First-principles data

Within r²SCAN and HSE06, BaGd2O4 (space group Fd-3m) is found to have a ν of the strongest IR band of 238 cm⁻¹, an integrated intensity of the strongest infrared absorption band of 2892 km/mol, an infrared intensity sum of 5529 km/mol and a largest ωLO among the polar modes of 531 cm⁻¹.
Within r²SCAN+rVV10 and r²SCAN, GaAlTe3 (space group Cc) is found to have a ν of the strongest IR band of 350 cm⁻¹, an integrated intensity of the strongest infrared absorption band of 232 km/mol, an infrared intensity sum of 1181 km/mol and a largest ωLO among the polar modes of 363 cm⁻¹.